DFT results

Q: What does r²SCAN+U, with HSE06's ε∞ give for orthorhombic FeGaO₃ (space group Pna2₁, orthorhombic)?
A: The maximum phonon frequency ω_max at Γ (with NAC) is 759 cm-1.

Q: What does r²SCAN+U+rVV10, with HSE06's ε∞ give for MoO(PO4) (space group P4/n)?
A: The maximum phonon frequency ω_max at Γ (with NAC) is 1213 cm-1 and the zero-frequency birefringence is 0.565.

Q: What does r²SCAN+U, with HSE06's ε∞ give for MnAlSiO5 (space group Pnnm)?
A: The maximum phonon frequency ω_max at Γ (with NAC) is 1060 cm-1.

Q: What does r²SCAN, with HSE06's ε∞ give for Al3CrO6 (space group R3)?
A: The maximum phonon frequency ω_max at Γ (with NAC) is 862 cm-1.

Task: estimate the r²SCAN, with HSE06's ε∞ result for Li₂MnSnSe₄ (space group I-4, tetragonal).
Answer: maximum phonon frequency ω_max at Γ (with NAC) 361 cm-1

Task: estimate the r²SCAN+U, with HSE06's ε∞ result for Fe3O4 (space group Cmcm).
Answer: maximum phonon frequency ω_max at Γ (with NAC) 638 cm-1 and maximum refractive index n over all polarization directions 2.87

Task: estimate the r²SCAN+U, with HSE06's ε∞ result for Al₂VO₅ (space group Cmcm, orthorhombic).
Answer: maximum phonon frequency ω_max at Γ (with NAC) 944 cm-1

Task: estimate the r²SCAN, with HSE06's ε∞ result for InCrTeO₆ (space group P-31c, trigonal).
Answer: maximum phonon frequency ω_max at Γ (with NAC) 747 cm-1

Task: estimate the r²SCAN+U, with PBEsol+U's ε∞ result for Ca₂FeAlPO₃ (space group P4/nmm, tetragonal).
Answer: maximum phonon frequency ω_max at Γ (with NAC) 805 cm-1

Task: estimate the r²SCAN+U, with HSE06's ε∞ result for pyrophanite (MnTiO3) (space group R-3).
Answer: maximum phonon frequency ω_max at Γ (with NAC) 763 cm-1 and maximum refractive index n over all polarization directions 2.31

Q: What does r²SCAN, with HSE06's ε∞ give for Ca₃VO₆ (space group Cmc2₁, orthorhombic)?
A: The maximum phonon frequency ω_max at Γ (with NAC) is 887 cm-1.

Q: What does r²SCAN+U, with HSE06's ε∞ give for CuNiMnO₄ (space group P4₃22, tetragonal)?
A: The maximum phonon frequency ω_max at Γ (with NAC) is 693 cm-1.